DFT results

the gas-phase dissociation GeF(NH2)3⁻ → GeF(NH2)2⁻ + NH2 | ωB97M-V//ωB97X-D3(BJ) (remark: not checked against measurements; the ion is at best metastable) | fragmentation energy at 0 K: 1.14 eV
HfO2:Mg (Pca2₁, 3.12% cation-site substitution, 1.56% of O sites vacant for charge balance), (111) film, equibiaxial strain 0%, one SQS realization, cell contents Hf31MgO63 | r²SCAN (remark: not checked against measurements) | average low-frequency dielectric constant at constant strain: 21.5 | static dielectric constant normal to the film at fixed strain: 21.7 | average high-frequency dielectric constant ε∞: 4.63 | long-axis (a) static dielectric constant, strain-clamped: 19.0 | clamped static relative permittivity along b: 23.1 | low-frequency dielectric constant along [001], the polar axis, at constant strain: 22.4
reaction RhCp(CO)2* + O* → Rh(cyclo[CCHCHCHCH])(CO)2* + OH* on Rh(111) precovered with 5.1 O per nm², 1.57 nm² of surface per periodic cell | optB88-vdW//rev-vdW-DF2 (remark: the same calculation in rev-vdW-DF2 missed its lab check on clean surfaces' barriers) | activation energy relative to the separately adsorbed reactants: 1.82 eV
bare W(110), O atom (in CO; bonded to C) of reacted CoCp(CO)2 (split into C6H5CoO (on W) and CO (on W)), coverage 0.88 per nm² | r2SCAN ΔSCF on r2SCAN+rVV10 geometries (remark: not checked against measurements; other products may be lower) | core-level O 1s binding-energy shift (relative to O bonded to C in gaseous CoCp(CO)2, after adding the adsorbate-free surface's work function): -3.00 eV | initial-state part of the O 1s shift (relative to O bonded to C in gaseous CoCp(CO)2, after adding the adsorbate-free surface's work function): 0.12 eV | final-state (screening) part of the O 1s shift (relative to O bonded to C in gaseous CoCp(CO)2, after adding the adsorbate-free surface's work function): -3.12 eV
gas-phase reaction MnCp(CO)2(NH3) → MnCp(CO)2 + NH3 | a collision-limit estimate on PBE0-D3(BJ) (remark: not checked against measurements; a ground state's spin is unsure) | maximum possible log10 k∞ at 200 °C, k∞ in s⁻¹: 8.8 | maximum possible log10 k∞ at 300 °C, k∞ in s⁻¹: 10.6 | maximum possible log10 k∞ at 400 °C, k∞ in s⁻¹: 11.8
NO adlayer on the Si-terminated C54 TiSi2(111) surface, 1.36 nm² of surface per periodic cell | rev-vdW-DF2 (remark: not checked against measurements) | average adsorption energy per adsorbate at a coverage of 0.7 nm⁻² (negative if bound): -2.67 eV | average adsorption energy per adsorbate at a coverage of 2.9 nm⁻² (negative if bound): -2.65 eV | average adsorption energy per adsorbate at a coverage of 4.4 nm⁻² (negative if bound): -2.59 eV
clean (0001) surface of cobalt, full inhibitor layer of (dimethylamino)trimethylsilane (bound by SiMe3(NMe2) → SiC5H14N* + ½ H2), A = 1.47 nm², θ = 2.0 molecules nm⁻² | optB88-vdW//r2SCAN+rVV10 (remark: r2SCAN+rVV10 missed its lab check on layers' densities and losses) | layer-averaged reaction energy per molecule: -0.55 eV | reaction energy for returning the most weakly bound molecule to the layer: -0.51 eV
S_i at the fcc Cu asymmetric Σ75 (3 -4 0)/(2 -11 10) GB (52.2° misorientation), MLIP stability rank 2/62 (rank 1 most stable), solute coverage 1.04 atoms/nm² | RPBE (remark: not checked against measurements) | ΔE_seg (reference: solute at its most stable site in bulk Cu, negative = favourable): -0.93 eV
β-Si3N4(0001) with NH2 and NH coverages of 6.0 and 6.0 nm⁻², band of the N-H stretch of weakly hydrogen-bonded NH bonded to two Si (2 modes per cell) at the reacting site before the step Mo(CO)6 → Mo(CO)5* + CO, cell covering 1.5 square nanometres | GGA-PBEsol | average length of the bonds undergoing the stretching vibration: 1.040 Å
intermetallic La3Ir2 [R-3, no. 148], r2SCAN-relaxed structure | r²SCAN (remark: the structure isn't fully relaxed) | Sharvin conductance per unit area through the (0001) plane: 0.237 ×10¹⁵ S/m² | Sharvin conductance per unit area through the (10-10) plane: 0.268 ×10¹⁵ S/m² | Sharvin conductance per unit area through the (11-20) plane: 0.266 ×10¹⁵ S/m² | Sharvin conductance per unit area through the (10-11) plane: 0.264 ×10¹⁵ S/m²
AsCl2 + Br⁻ channel of DEA to gaseous AsCl2Br | PBE0-D3(BJ)//ωB97X-D3(BJ) (remark: not checked against measurements) | thermochemical threshold Eth(0 K): -0.65 eV
clean α-Al2O3(0001) surface, ordered monolayer of the phosphonic acid C11H23O3P (R-PO(OH)2 → RPO3H* + H*, R = undec-10-enyl, H* on a surface anion), 2.56 × 10¹⁴ molecules/cm², 1 per cell | rev-vdW-DF2 (remark: this kind of calculation missed its lab check; such changes were mostly too negative; protons moved, so the layer isn't quite the equation's product; includes a rearrangement of the surface) | ΔΦ (vacuum level shift, no band bending): -0.28 eV
cleavage of adsorbed cyclo[CH(SiCl3)CHCHCHCH] into adsorbed cyclopentadienyl and adsorbed SiCl3 on the Si-terminated Mo3Si(110) surface | optB88-vdW//rev-vdW-DF2 (remark: not checked against measurements) | ΔE_rxn (species adsorbed separately): -1.12 eV
Zr(NMe2)4 adsorbed on bare monoclinic ZrO2(-111), molecularly adsorbed at 0.75 per nm² | rev-vdW-DF2//r2SCAN+rVV10 (remark: not checked against measurements; at best metastable, as a reacted form is lower in r2SCAN+rVV10) | adsorption energy (negative if bound): -3.07 eV
Ge(100)-(2×1), OH + H on every dimer, non-alternating (all OH on the same side of the dimer row), reaction O-H* + SiMe3(NMe2) → O-SiMe3* + HNMe2 (first ligand exchange), cell cross-section 1.28 nm² parallel to the surface | rev-vdW-DF2//r2SCAN+rVV10 (remark: r2SCAN+rVV10 missed its lab check on barriers) | activation energy from the adsorbed state: 0.68 eV | relative energy of the transition state (zero = separated reactants): -0.14 eV | Eb,rev referenced to the adsorbed products: 1.02 eV | effective energy barrier including the desorption step (largest climb from any state to any later state): 0.68 eV
a-SiO2 with an OH site density of 4.1 sites/nm², inhibitor layer of butanethiol (bound by BuSH + OH* → C4H9S* + H2O), cell footprint 1.45 nm² | ωB97M-V//r2SCAN+rVV10 (remark: r2SCAN+rVV10 missed its lab check on layers' densities and losses; one patch of a glass that a learned potential made; the full layer is unfavourable at 200 °C and 100 Pa; the slab has a lower form; this layer may not form) | reaction energy per molecule for raising the grafting density from 2.8 to 3.4 nm⁻²: 0.55 eV | reaction energy per molecule for raising the grafting density from 3.4 to 4.1 nm⁻²: 1.04 eV